First-principles data

* Cu vacancy on Al-terminated C2/m CuAl(11-1), outermost atoms shifted to the lowest minimum found at (1×1) periodicity, cell choice β = 125°: DFT-PBEsol (remark: not checked against measurements; another, rearranged cut of this plane is lower; this form of the face wouldn't be stable in equilibrium) E_f,eff (300 °C, stoichiometric bulk reference) -0.30 eV
* CHCHO on Ru(0001): rev-vdW-DF2 nearest surface Ru distance from adsorbate C 2.14 Å, nearest surface Ru distance from adsorbate O 2.08 Å, d(C–H) in the adsorbate 1.11 Å, d_C–C of the adsorbed species 1.42 Å, d(C–O) in the adsorbate 1.28 Å
* cubic Y₂O₃, hydrogen-oxygen pair (Hᵢ–Oᵢ), charge -1, atom: O with 4 Y at 2.18 to 2.31 Å and 1 O at 2.65 Å, 2.7 Å from the defect: HSE06 ΔSCF on r2SCAN geometries (remark: such values missed their lab check) O 1s XPS chemical shift relative to the defect-free host -0.48 eV
* α-Al₂O₃ (space group R3̄c), oxygen interstitial, charge -1, spin 1/2, about C2 symmetry, nucleus: Al with 6 O at 1.86 to 2.03 Å, 2.48 Å from the atom with the most spin, mean of 2 alike: DD-PBE0 on HSE06 geometries (remark: this charge is never the stable one; the isotropic part lacks core polarization) isotropic hyperfine parameter a for ²⁷Al -7.49 MHz, axial hyperfine coupling constant b of ²⁷Al with A∥ = a + 2b 0.74 MHz
* clean Cu(110), reaction Hf(NMe2)4 → C8H23HfN4* + H* (by C-H scission; Hf(NMe2)4 = tetrakis(dimethylamido)hafnium) at a full inhibitor layer of butanethiol (bound by BuSH → C4H9S* + ½ H2; 5.6 per nm²), less one molecule per cell,, 1.08 nm² slab cell, gas phase at 10 Pa: transition-state theory on r2SCAN+rVV10 (remark: not checked against measurements; a product has no bond to the surface, and might desorb; assumes that the H is carried off; the inhibitors move aside, over an unknown barrier; with estimated vibrations) log₁₀ of the net reaction rate per surface site (s⁻¹) at 150 °C, side reactions ignored -20.1, log₁₀ of the net reaction rate per surface site (s⁻¹) at 250 °C, side reactions ignored -17.3, log₁₀ of the net reaction rate per surface site (s⁻¹) at 350 °C, side reactions ignored -15.4
* the gas-phase ligand exchange TaF5 + BCl3 → TaClF4 + BCl2F: r2SCAN-D4//ωB97X-D3(BJ) (remark: not checked against measurements) singlet TS enthalpy at 298 K with respect to the isolated reactants (step 2 of 2) -29.6 kJ mol⁻¹
* O₂ interstitial in melt-quenched amorphous InGaZnO₄ (quench rate: 3 K/ps), void-adjacent site where it sits as triplet O₂ in charge state 0, neither O bonded to a metal: DD-PBE0 (remark: a learned potential made the glass; not checked against measurements, and a related check on crystals missed; one site in one model) effective correlation energy U -0.35 eV
* methylated a-SiO₂ slab modeling SiOCH, bearing 2.8 Si-CH₃ groups and 1.4 OH groups per nm², reaction O-H* + MoO2Br2 → O-MoO2Br* + HBr, A = 1.45 nm² per cell: r2SCAN+rVV10 (remark: not checked against measurements; one patch of a glass that a learned potential made; the slab may have a lower form) reaction energy before product desorption, relative to the separated reactants -0.32 eV, overall reaction energy, separated reactants to separated products 0.00 eV, desorption energy of the gaseous by-product 0.32 eV
* H-terminated Si(001)-(2×1) under +1.5% in-plane strain, reaction H* + H* → H2(g) (recombinative desorption) at neighbouring atoms of two dimers in one row (Si-H and Si-H), A = 2.44 nm² per surface cell: r2SCAN+rVV10 (remark: this method missed its lab check on barriers) Ea 2.34 eV, reverse barrier from the adsorbed products 0.10 eV, overall energy barrier including desorption (largest rise from any state to a later one) 2.34 eV
* N dopant at the O site of amorphous Ga-Zn-O with cation ratio Ga:Zn = 5:1, site: O, original coordination: 3 Ga (1.87, 1.93, 1.95 Å), Fermi level: CBM, reference states: ½N₂ and ½O₂: DD-PBE0 (remark: a learned potential made the glass; not checked against measurements, and a related check on crystals missed; a single hole may be bound too weakly; one site in one model) energy required to form the defect in charge state 0 4.72 eV
* gaseous SOCl2, name: thionyl chloride: PBE0-D3(BJ)//ωB97X-D3(BJ) (remark: this method's mean absolute error is over its lab check's limit) electron affinity E(optimized neutral) − E(optimized anion) 2.50 eV
* gaseous Rh(O2CH), name: (formato)rhodium: binary-encounter-Bethe (BEB) theory on Hartree-Fock orbitals with an ωB97M-V threshold (remark: not checked against measurements; Hartree-Fock's electronic state may differ from DFT's) total electron-impact ionization cross section Q_ion(10 eV) 0.103 Å², total electron-impact ionization cross section Q_ion(12 eV) 0.434 Å², total electron-impact ionization cross section Q_ion(15 eV) 1.58 Å², total electron-impact ionization cross section Q_ion(20 eV) 3.62 Å², total electron-impact ionization cross section Q_ion(30 eV) 6.70 Å², total electron-impact ionization cross section Q_ion(50 eV) 9.44 Å²
* HfO₂ (polar orthorhombic Pca2₁) doped with Mg on 3.12% of the cation sublattice and charge-balanced by vacancies on 1.56% of O sites, zero stress, one Hf₃₁MgO₆₃ special quasirandom structure (SQS): hybrid DFT (HSE06) (remark: not checked against measurements) mean electronic dielectric constant 4.35
* aqueous cleavage of the Si-H bond of Si(SiH3)(CH3)(OH)-H (a cluster model of silicon with carbon) by F⁻, 3 added explicit waters, c(etchant) = 1 mol/L, along the associative path: DLPNO-CCSD(T)/CBS//B3LYP-D4 plus ωB97M-V/SMD solvation (remark: this method missed its lab check; the change with temperature is unreliable) log10 k (Eyring, per bond, k in s⁻¹, 80 °C, 1 M etchant) -2.6
* chlorine-terminated Si(001)-2×1 surface, reaction SiCl2(g) + Cl* → SiCl3* (insertion in a surface bond) at a surface Ge atom next to Ge, A = 2.36 nm² per surface cell: ωB97M-V//r2SCAN+rVV10 (remark: not checked against measurements) transition-state energy relative to the adsorbed state 0.38 eV, apparent activation energy (TS relative to the separated reactants) 0.04 eV, activation energy of the reverse reaction 1.95 eV, overall energy barrier (largest rise from any state to a later one) 0.38 eV
* interstitial Al in a bond-switching model of normal-density amorphous SiO₂, charge state +2, EF at midgap, averaged over the lowest-energy site of each cell: PBEsol on r2SCAN geometries (remark: not checked against measurements; the glass is a bond-switching model) incorporation energy with respect to bulk Al 2.66 eV, solution energy with a gas-phase Al atom as reference -1.15 eV
* CsCl-structured polycrystalline RuAl metallization line with a 1 nm insulating liner, trench twice as deep as wide, 295 K, diffuse walls, no grain boundaries: PBEsol + a Boltzmann-Landauer line model (remark: not checked against measurements; some of the line model's inputs missed their lab checks) unit-length resistance of the line at a trench width of 12 nm 449 Ω/μm
* bare wurtzite ZnO(10-10), C atom (in C2H6N; bonded to 3 H and N; one of 2 alike) of the adsorbed product of the step SiMe3(NMe2) → SiMe3* + NMe2*, coverage 0.75 per nm²: r2SCAN+rVV10 (remark: the product may have lower forms) shortest C–H bond length 1.09 Å, largest bonded C–H distance 1.10 Å, bond length d(C-N) 1.47 Å, perpendicular height above the outermost heavy atom of the adsorbate-free substrate 2.3 Å
* polar dissociation of an isolated TiOI₂ molecule to TiOI⁺ and I⁻ by electron impact: CCSD(T)//ωB97X-D3(BJ) (remark: not checked against measurements; some of this molecule's thresholds have a large triples correction) thermochemical threshold at 0 K 7.96 eV
* polar Pca2₁ Hf₀.₅Zr₀.₅O₂ with cation-site fractions of 3.12% Al and 3.12% Ta, zero stress, single Hf₁₅Zr₁₅AlTaO₆₄ SQS cell, homogeneous polarization switching with polar and spacer layers interchanged: HSE06 on r2SCAN+rVV10 geometries (remark: not checked against measurements; may be too low, as this method's own top may lie elsewhere; another path to the same state is lower) ferroelectric switching barrier 27.1 meV per formula unit
* gas-phase reaction SiH3CH2CHCH2 → CH3CHCH2 + SiH2: CCSD(T)//PBE0-D3(BJ) (remark: the same calculation in ωB97M-V missed its lab check on main-group barriers) activation enthalpy at 298 K (one step) 280.6 kJ mol⁻¹
* CH3N(CH2)CH3 adsorbed on Al/Ni-terminated NiAl(110): optB88-vdW//rev-vdW-DF2 (remark: the same calculation in rev-vdW-DF2 missed its lab check) formation energy relative to CH₄(g), NH₃(g) and H₂(g) 2.35 eV
* gas-phase protolysis WOCl4 + (CH3)2NNH2 → WO(CH3N(CH3)NH)Cl3 + HCl: ωB97M-V//ωB97X-D3(BJ) (remark: this method missed its lab check on activation energies) enthalpy barrier at 298 K with respect to the free reactants on the singlet potential energy surface -35.8 kJ mol⁻¹
* [HfF₂(OH)₂(H₂O)₂](aq) + HF(aq) = [HfF₃(OH)(H₂O)₂](aq) + H₂O: ωB97M-V/SMD//B3LYP-D4 with 12 explicit outer waters plus a DLPNO-CCSD(T) correction found without them (remark: not checked against measurements, and ωB97M-V/SMD's mean absolute error on binding constants is 1.8 log units) log10 equilibrium constant (25 °C) 10.3
* gaseous SnMe4: PBE0-D3(BJ) d_Sn-C (central atom-ligand bond) 2.149 Å, IAO charge on the central Sn 1.19 e, net Bader charge on the Sn center 1.61 e
* wet chemical oxidation of the Ge-Si bond in SiGe (cluster model Ge(SiH₃)F₂-SiH₃) by HO₂⁻ in water, 3 extra explicit H2O, [etchant] = 1 M, multistep oxidation pathway: r2SCAN-D4/SMD//B3LYP-D4 (remark: this method missed its lab check; the change with temperature is unreliable; ωB97M-V's barriers for Ge and SiGe are far above those from measured etch rates) log10 k (Eyring, per bond, k in s⁻¹, 80 °C, 1 M etchant) 4.7
* ZrSiO₄ (space group I4₁/amd), indium on the zirconium site: r2SCAN with HSE06 band edges + a polaron self-interaction correction (remark: such peaks were too low in GaN; this method missed its lab check on levels) photoluminescence peak energy for radiative recombination of a conduction-band electron with the defect in charge state 0 4.31 eV
* gas-phase reaction RuCpEt(CO)2 → RuCpEt(CO) + CO: ωB97M-V//PBE0-D3(BJ) (remark: this method missed its lab check) ΔH_diss(298 K) of the bond 132.9 kJ mol⁻¹, ΔGr at 298 K and 1 bar 88 kJ mol⁻¹, ΔGr at 500 K and 1 bar 56 kJ mol⁻¹, ΔGr at 700 K and 1 bar 25 kJ mol⁻¹
* interstitial H at the Si-terminated NiSi₂(111) ∥ Ta-terminated WC-prototype TaN(0001) coincidence interface, one impurity atom per 0.88 nm², near-coincidence match of 7:12 surface cells, in-plane rotation 10.9°, misfit accommodated by straining TaN -1% and -1%: RPBE (remark: the same calculation in r2SCAN missed its lab check; an idealized interface, with no sites tried inside the TaN; the conductor would break within itself first) ΔW_sep per solute atom (Rice-Wang), solute on the TaN fracture surface, negative for embrittlement -1.08 eV
* clean InAs(001)-c(4×4)β, reaction 2 As (top layer) → As2(g) + a dimer vacancy (desorption of a group V dimer) at the two atoms of one dimer (bare As and bare As), the dimer is the middle one of its block, 1.48 nm² cell: rev-vdW-DF2//r2SCAN+rVV10 (remark: not checked against measurements; for the first to leave a perfect terrace; no saddle was found) Ea 3.54 eV
* Nb(110) with 0.8 F per nm² on its terrace, etch step *NbF4 + *F → NbF5(g) (the Nb is an adatom, and takes F from the terrace), 1.23 nm² cell: r2SCAN+rVV10 (remark: other bonds change too) Bader charge of the reacting F atom at the transition state -0.78 e
* triply charged cation [Ga(C₂H₃N₃)(H₂O)₅]³⁺ in water, octahedral, singlet, ligand bound by 1 ring N, protonated at ring N; ligand, in any protonation state: 1,2,4-triazole: B3LYP-D4/C-PCM with no outer waters max. harmonic vib. freq. 3789 cm-1